DFT results

Q: What does RPA@r²SCAN give for CuAl3 (No. 164)?
A: The energy of formation is -0.02 eV per atom.

Q: What does GGA-PBEsol give for Sn4HgPbS2Te4 (No. 8)?
A: The energy of formation is -0.29 eV per atom.

Q: What does r2SCAN meta-GGA give for Ta3Mo3Ge2Si (P-62m)?
A: The energy of formation is -0.44 eV per atom.

Task: estimate the PET-OMat-S (machine-learned potential) result for GeSi5C6 (No. 115).
Answer: energy of formation -0.15 eV per atom

Q: What does DFT-LDA give for Ga2BNP2 (No. 8)?
A: The energy of formation is -0.43 eV per atom.

Q: What does MACE-MPA-0+D3(BJ) (machine-learned potential) give for CuAgN2C2O2 (No. 12) (remark: doubtful: it relaxed to a cell whose proportions differ from the given one's by over 8%)?
A: The energy of formation is 0.27 eV per atom.

Q: What does DFT-LDA give for SrInCuS3 (Cmcm)?
A: The energy of formation is -1.11 eV per atom.

Q: What does GGA-PBEsol give for Hf4AsN2S (No. 187)?
A: The energy of formation is -1.53 eV per atom.